First-principles data

Task: estimate the PBEsol result for neutral antisite Bi on the Li sublattice (site 2 of 2) in rhombohedral BiAgLi2Cl6 (space group R3) (supercell size: 30 atoms, reference: pure elements).
Answer: formation enthalpy 3.62 eV